{"compound": "ZnIn2Br4", "space_group": "P21", "method": "PBE", "cell volume per atom [Å³ per atom]": 38.2}